Calculated properties

| crystal | system | functional | remark | electron barrier (interface that the polarization points away from) [eV] | electron barrier (interface that the polarization points toward) [eV] | hole barrier (interface that the polarization points away from) [eV] | hole barrier (interface that the polarization points toward) [eV] |
|---|---|---|---|---|---|---|---|
| ferroelectric orthorhombic (Pca2_1) ZrO2(111) sandwiched between short-circuited Pd(111) electrodes | 6-cation-layer monodomain film, abrupt interfaces, face-centered cubic palladium strained to match, cubic fluorite as the polarization reference | LDA on r²SCAN+rVV10 geometries | the same calculation in HSE06 missed its lab check | 1.86 | 1.71 | 1.92 | 2.08 |
| a shorted capacitor of polar (Pca21) HfO2 (001) between Ti-ended TiN(111) electrodes | 8 cation planes thick, rock-salt TiN strained to fit the film, abrupt single-domain model, polarization counted from cubic fluorite, with 1/2 O added and 1/2 H added for each outermost cation at its top interface, polarized toward the top interface | PBEsol with a finer k-mesh on r²SCAN+rVV10 geometries | the same calculation in HSE06 missed its lab check | 0.93 | 1.02 | 3.46 | 3.37 |